DFT results

AlN (P63mc), ordered alloy with Sc on 1 of 2 Al sites, wurtzite structure, neutral AlScN2 cell of symmetry P3m1, Sc fills whole (0001) planes, in shear on (10-10) along [-12-10], other stresses relaxed by r²SCAN -> change in volume when sheared to 17.5% strain -1.9 %, change in volume when sheared to 19.2% strain -2.5 %, change in volume when sheared to 21% strain -3.5 %
SiC (P63mc), Ti on Si's site at the C core of the basal 30° Shockley partial, 4H polytype, Burgers vector 1/3⟨1-100⟩, line along ⟨11-20⟩, glide plane (0001), core structure: glide set, with its core atoms paired along the line, one defect per 12.3 Å of line by r²SCAN (remark: this method missed its lab check in Si) -> defect–dislocation interaction energy at defect charge q = 0, with attraction counted as positive 0.64 eV